Simulation summary

| Crystal | Space group | Case | Method | Remark | Principal ⁹¹Zr hyperfine value (smallest in size) [MHz] | Principal ⁹¹Zr hyperfine value (middle in size) [MHz] | Principal ⁹¹Zr hyperfine value (largest in size) [MHz] |
|---|---|---|---|---|---|---|---|
| ordered Hf0.5Zr0.5O2 | Pc | Ta substituting for Hf, polar orthorhombic phase, Hf and Zr in alternate (001) planes, charge 0, spin 1/2, about C1 symmetry, nucleus: Zr with 7 O at 2.04 to 2.26 Å, 3.92 Å from the atom with the most spin | HSE06 | hardly checked against measurements for such a metal; the isotropic part is numerically unsure by about 3 MHz; the isotropic part lacks core polarization | -3.13 | -3.25 | -5.41 |
| monoclinic O2Zr | P21/c | Ti–vacancy defect pair (Ti_Zr–V_O), charge -1, spin 1/2, on the O site with 3 Zr at a mean 2.09 Å, about C1 symmetry, nucleus: Zr with 6 O at 2.04 to 2.29 Å, 3.85 Å from the atom with the most spin | HSE06 | hardly checked against measurements for such a metal; the isotropic part is numerically unsure by about 3 MHz; the isotropic part lacks core polarization | 25.2 | 31.4 | 40.3 |